First-principles data

formula  system  method  remark  mean Bader charge ⟨q_Si⟩ of its bonding partners before the recoil [e]
Si(111), with one H on each top Si atom, then modified (H replaced by Br: 2.6 per nm²)  recoil ejection of Br from the surface, kick along the outward normal to the Br atom, which has 1 Br-Si bond to the surface and is outermost, 1.15 nm² cell at 0 K  r2SCAN  Bader's method divides the host's own bonds unreliably  0.45